With PBEsol, we obtain for the (100) facet of tetragonal intermetallic Ba5Sr4 (I4/mmm) (14.3 Å film) an E_surf of 0.38 J/m2.
Calculations on triclinic chromium selenide Cr3Se4 (P-1) with MS0 yield a density of states within about 0.4 eV of the Fermi energy of 0.339 states/eV per atom and a largest single-site spin moment (m_max) of 3.236 μ_B. In experiments on Cr3Se4 (C2/m), the ordered moment is 3 μB (for Cr, 4.2 K, Cr II site).